Calculated properties

Within PBE, neutral H at an interstitial site in α-Zn3P2 (40-atom cell) is found to have a largest shift of a host atom of 0.749 Å.
Within PBE, a neutral Ge interstitial in GeSi2N4 (space group P21/m) (28-atom cell) (remark: doubtful: the result may have an error that comes from the set-up or the analysis) is found to have a largest shift of a host atom of 2.048 Å.
Within PBEsol, a neutral H interstitial in Ti (space group Fm-3m) (27-atom cell) is found to have a largest shift of a host atom of 0.034 Å.
Within PBE, neutral O at an interstitial site in RhPb2 (space group I4/mcm, tetragonal) (24-atom cell) is found to have a largest shift of a host atom of 0.230 Å.
A neutral O interstitial in rock-salt MgO (54-atom cell) was studied in LDA, where its largest shift of a host atom equals 0.691 Å.
Neutral H at an interstitial site in Ba3P4 (space group Cc, monoclinic) (28-atom cell) was studied in r2SCAN, where its largest shift of a host atom equals 0.226 Å.
Within PBE, a neutral Li interstitial in Cu2InGaO4 (space group P-3m1) (32-atom cell) is found to have a largest shift of a host atom of 0.294 Å.
A neutral Si interstitial in SnSi5C6 (space group P3m1) (48-atom cell) was studied in r2SCAN, where its largest shift of a host atom equals 1.044 Å.